DFT results

gas-phase reaction Ga(OEt)3 + HF → GaF(OEt)2 + EtOH by ωB97M-V//PBE0-D3(BJ) (remark: not checked against measurements) → enthalpy change of the reaction at 298 K -24.5 kJ mol⁻¹, reaction free energy at 298 K and 1 bar -35 kJ mol⁻¹, reaction free energy at 500 K and 1 bar -45 kJ mol⁻¹, reaction free energy at 700 K and 1 bar -54 kJ mol⁻¹
the gas-phase reaction Hf(CH3O)3Cp + HOSiH2OSiH2OH → Hf(OSiH2OSiH2OH)(CH3O)3 + CpH, second reactant: a molecular model of a pair of neighbouring silanols; surface modeled: silica by ωB97M-V//ωB97X-D3(BJ) (remark: not checked against measurements; the new group bends back onto the metal, which a surface may not allow) → ΔH of reaction at 298 K -52.1 kJ mol⁻¹, ΔrG(100 °C, 1 bar) -39.6 kJ mol⁻¹, ΔrG(200 °C, 1 bar) -36.6 kJ mol⁻¹, ΔrG(300 °C, 1 bar) -33.4 kJ mol⁻¹, ΔrG(400 °C, 1 bar) -30.3 kJ mol⁻¹
gas-phase reaction CHCCHCCCHCHO → CHCCHCCCHCO + H by PBE0-D3(BJ) (remark: not checked against measurements) → molar reaction enthalpy at 298 K 292.2 kJ mol⁻¹, reaction entropy ΔS at T = 298 K and p = 1 bar 122 J/(mol K)
gas-phase reaction CH2CHI → CH2CH + I by ωB97M-V//PBE0-D3(BJ) → molar reaction enthalpy at 298 K 259.7 kJ mol⁻¹
gas-phase reaction SiH2(NMe2)2 + H2O → SiH2(NMe2)(OH) + HNMe2 by PBE0-D3(BJ) (remark: not checked against measurements) → enthalpy change of the reaction at 298 K -32.9 kJ mol⁻¹, reaction entropy ΔSr (298 K, 1 bar) 28 J/(mol K)
gas-phase formation of NbHCl4 and SiCl(CH3)3 from NbCl5 and SiH(CH3)3 via ligand exchange by PW6B95-D3(BJ)//ωB97X-D3(BJ) (remark: not checked against measurements) → ΔH of reaction at 298 K -8.3 kJ mol⁻¹
gas-phase reaction CH3N(CH3)CHCH2 → CH3N(CH2)CHCH2 + H by r2SCAN-D4//PBE0-D3(BJ) (remark: not checked against measurements) → molar reaction enthalpy at 298 K 356.3 kJ mol⁻¹
gas-phase reaction Al(N(CH3)2)2(Me-amd) → Al(N(CH3)2)(Me-amd) + N(CH3)2, Me-amd: N,N'-dimethylacetamidinate by optB88-vdW//PBE0-D3(BJ) (remark: not checked against measurements) → molar reaction enthalpy at 298 K 369.6 kJ mol⁻¹
gas-phase reaction HfCl3(OMe) → HfHCl3 + HCHO by PBE0-D3(BJ) (remark: not checked against measurements) → enthalpy change of the reaction at 298 K 295.4 kJ mol⁻¹, reaction entropy ΔSr (298 K, 1 bar) 152 J/(mol K)
the gas-phase protolysis NbCl5 + (CH3)3CNH2 → Nb((CH3)3CNH)Cl4 + HCl by r2SCAN-D4//ωB97X-D3(BJ) (remark: the same calculation in ωB97M-V missed its lab check on transition metals' reaction enthalpies) → ΔH of reaction at 298 K 15.5 kJ mol⁻¹
gas-phase reaction SiH2(NMe2)2 + NH3 → SiH2(NH2)(NMe2) + HNMe2 by PBE0-D3(BJ) (remark: not checked against measurements) → enthalpy change of the reaction at 298 K 6.1 kJ mol⁻¹, reaction entropy ΔSr (298 K, 1 bar) 28 J/(mol K)
the gas-phase oxidative addition Rh(CH2CHCH2)(CO)2 + SiH2Cl2 → RhH(CH2CHCH2)(SiHCl2)(CO)2 by ωB97M-V//ωB97X-D3(BJ) (remark: this method missed its lab check on transition metals' reaction enthalpies; a species has a lower, rearranged form) → ΔH of reaction at 298 K -43.8 kJ mol⁻¹, ΔrG(100 °C, 1 bar) 21.6 kJ mol⁻¹, ΔrG(200 °C, 1 bar) 39.7 kJ mol⁻¹, ΔrG(300 °C, 1 bar) 57.8 kJ mol⁻¹, ΔrG(400 °C, 1 bar) 75.7 kJ mol⁻¹